DFT results

DFT (PBE) run on rock salt holmium mononitride finished: net magnetic moment = 2.00 μB per atom [lab value: saturation moment per atom 4.6 μB (0 K)]
GFN1-xTB (tight binding) run on 33R-SiC (R3m), -3% uniaxial strain along [1-100], other dimensions held finished: hole mass (harmonic mean over directions) = 1.036 m_e [lab value: unstrained SiC (6H, P63mc): hole mass 1 m_e]